Computed values

## ScVO4(100) on hexagonal MoTe2(0001)
r2SCAN+rVV10 with HSE06 band edges results
valence band discontinuity ΔEv (positive if higher in the film): -3.44 eV
conduction band discontinuity ΔEc (positive if higher in the film): -0.511 eV

## cubic GaN(100) on MgO(100)
r2SCAN+rVV10 with HSE06 band edges results
valence band discontinuity ΔEv (positive if higher in the film): 1.67 eV
conduction band discontinuity ΔEc (positive if higher in the film): -2.02 eV
observed: the interface of GaN with MgO: valence band offset = 1.2 eV (GaN's edge is the higher, MBE film, XPS); the interface of MgO with GaN: conduction band offset = 3.3 eV (in size, (0001) face, MgO on GaN(0001), photoemission)

## Fm-3m Xe(111) on P21 HfZrO4(001) [ferroelectric hafnia (100)]
r2SCAN+rVV10 with HSE06 band edges results
valence band discontinuity ΔEv (positive if higher in the film): 0.294 eV
conduction band discontinuity ΔEc (positive if higher in the film): 1.54 eV

## Sm2O2Te(103) on GaAs(110)
r2SCAN+rVV10 with HSE06 band edges results
remark: 4f levels left out
valence band discontinuity ΔEv (positive if higher in the film): -0.249 eV
conduction band discontinuity ΔEc (positive if higher in the film): 0.471 eV